crystal; case; theory; remark; result
Σ3 (774)/(558) [11̄0] asymmetric tilt GB in bcc W; -; r2SCAN; not checked against measurements; W_sep (work of separation) 5.25 J m-2
the Σ85 (920)[001] symmetric tilt grain boundary in fcc Cu; -; r2SCAN; not checked against measurements; W_sep (work of separation) 2.77 J m-2
the CsCl-type RuAl(110) / 7.9 C atoms per nm² / CsCl-type RuAl(110) junction; listed from the bottom up, close-packed rows parallel; RPBE; "the same calculation in r2SCAN missed its lab check; an idealized interface; a lower structure may exist"; separation energy per unit area at the weakest plane 3.43 J m-2
the Σ5 (001) twist grain boundary in fluorite CoSi2; -; r2SCAN; "not checked against measurements; may include another fault beside the boundary; a lower structure may exist"; W_sep (work of separation) 3.70 J m-2
the C54 TiSi2(001) / 7.7 C atoms per nm² / bcc Mo(110) junction; listed from the bottom up, matched at 4:11 surface cells, strained by up to 2%, each crystal's close-packed rows turned from the last one's by 13°, with a the shortest axis and c the longest; PBEsol; "the same calculation in r2SCAN missed its lab check; an idealized interface; the parted faces rebuild; a lower structure may exist"; separation energy per unit area at the weakest plane 3.49 J m-2
two hcp ruthenium(0001) electrodes joined by 7 nitrogen atoms per square nanometre; listed from the bottom up, close-packed rows parallel; PBEsol; "the same calculation in r2SCAN missed its lab check; an idealized interface"; separation energy per unit area at the weakest plane 3.55 J m-2
Σ33 (714)[11-2] symmetric tilt grain boundary in diamond-cubic Si; -; PBEsol; "not checked against measurements; may depend on the cell's size"; W_sep (work of separation) 2.61 J m-2
Σ = 17 [001](530) symmetrical tilt boundary in NaCl-type TiN; -; PBEsol; not checked against measurements; W_sep (work of separation) 2.34 J m-2
(307) symmetric tilt grain boundary with tilt axis [010] in C11b WSi₂; -; PBEsol; "not checked against measurements; the cut leaves faces that lie above the crystal's plain ones"; W_sep (work of separation) 4.22 J m-2
C11b-MoSi₂(110)/C (11.3 nm⁻²)/C11b-MoSi₂(110) stack; listed from the bottom up, close-packed rows parallel; RPBE; "the same calculation in r2SCAN missed its lab check; an idealized interface; the parted faces rebuild; a lower structure may exist"; separation energy per unit area at the weakest plane 2.22 J m-2
the Σ7 (41-50)[0001] symmetric tilt grain boundary in hcp Hf; -; RPBE; "not checked against measurements; a lower structure may exist; the work of separation may be too high; may not be converged; may depend on the cell's size; the boundary is a wide layer"; W_sep (work of separation) 2.90 J m-2
CSL Σ3 asymmetric tilt grain boundary (552)/(112), common axis [11̄0], in fcc rhodium; -; RPBE; not checked against measurements; W_sep (work of separation) 3.67 J m-2
Σ13 (431)[-111] symmetric tilt grain boundary in diamond-cubic C; -; r2SCAN; not checked against measurements; W_sep (work of separation) 7.19 J m-2
the Σ29 (520)[001] symmetric tilt grain boundary in bcc Mo; -; RPBE; not checked against measurements; W_sep (work of separation) 3.94 J m-2
bcc Mo(110) / 28.3 O atoms per nm² / bcc W(110) junction; listed from the bottom up, strained by up to 0.3%, close-packed rows parallel; r2SCAN; "this method missed its lab check; an idealized interface; the parted faces rebuild"; separation energy per unit area at the weakest plane 0.88 J m-2
Σ17 (223) symmetric grain boundary with tilt axis [11̄0] in fcc-Ir; -; r2SCAN; not checked against measurements; W_sep (work of separation) 4.28 J m-2
(101) twin boundary of C54-type TiSi₂; with a the shortest axis and c the longest; PBEsol; not checked against measurements; W_sep (work of separation) 3.89 J m-2
symmetric [11̄00] tilt GB on the (112̄4) plane in hcp Zr; -; r2SCAN; "not checked against measurements; r2SCAN puts another bulk phase lower; a lower structure may exist; the work of separation may be too high; may not be converged; may depend on the cell's size; the boundary is a wide layer"; W_sep (work of separation) 3.36 J m-2
the Σ75 (7-51)[11-2] symmetric tilt grain boundary in CsCl-type NiAl; -; r2SCAN; "not checked against measurements; the cut leaves faces that lie above the crystal's plain ones; may depend on the cell's size"; W_sep (work of separation) 2.93 J m-2
the Σ5 (110)/(7-10)[001] asymmetric tilt grain boundary in bcc Ta; -; r2SCAN; "not checked against measurements; may depend on the cell's size"; W_sep (work of separation) 3.74 J m-2
Σ17 (530) symmetric grain boundary with tilt axis [001] in fcc-Al; -; r2SCAN; not checked against measurements; W_sep (work of separation) 1.70 J m-2
Σ31 (7-32)[11-2] symmetric tilt grain boundary in CsCl-type IrAl; -; r2SCAN; not checked against measurements; W_sep (work of separation) 3.44 J m-2
F at 6.7 atoms per nm² sandwiched by CsCl-type RuSi(110) on either side; listed from the bottom up, close-packed rows parallel; RPBE; "the same calculation in r2SCAN missed its lab check; an idealized interface; the parted faces rebuild; a lower structure may exist"; separation energy per unit area at the weakest plane 1.33 J m-2
the (40-41) twin boundary in WC-type MoP; -; PBEsol; "not checked against measurements; the cut leaves faces that lie above the crystal's plain ones"; W_sep (work of separation) 3.76 J m-2
(2̄01) twin plane in monoclinic HfO₂; -; r2SCAN; not checked against measurements; W_sep (work of separation) 2.08 J m-2
fluorite-type NiSi₂(111)/O (8 nm⁻²)/NiSi₂(111) junction with both leads Si-terminated; listed from the bottom up, close-packed rows parallel, the two leads twinned; RPBE; "the same calculation in r2SCAN missed its lab check; an idealized interface; the parted faces rebuild"; separation energy per unit area at the weakest plane 1.04 J m-2
the Σ21 (541)[-111] symmetric tilt grain boundary in fcc Au; -; r2SCAN; "not checked against measurements; may depend on the cell's size"; W_sep (work of separation) 1.76 J m-2
Σ13 (320)[001] symmetric tilt grain boundary in rutile SnO2; -; r2SCAN; "not checked against measurements; may depend on the cell's size"; W_sep (work of separation) 1.31 J m-2
the (11-25)[1-100] symmetric tilt grain boundary in hcp Os; -; PBEsol; not checked against measurements; W_sep (work of separation) 5.88 J m-2
Σ = 17 [11̄0](223) symmetrical tilt boundary in NaCl-type ZrN; -; r2SCAN; "not checked against measurements; the cut leaves faces that lie above the crystal's plain ones"; W_sep (work of separation) 3.54 J m-2
Σ41 (443)[1-10] symmetric tilt grain boundary in CsCl-type RhAl; -; RPBE; "not checked against measurements; a lower structure may exist"; W_sep (work of separation) 2.53 J m-2
the Σ3 (112)[1-10] symmetric tilt grain boundary in bcc Fe; -; RPBE; not checked against measurements; W_sep (work of separation) 4.27 J m-2